compound, symmetry, theory, remark, energy of mixing from Ge3Si2 and Sn3Si2 in the Imm2 structure [meV/atom]
ordered Sn0.2Ge0.4Si0.4, "P1, no. 1", LDA, doubtful: it includes the strain energy of another functional's geometry, 17.15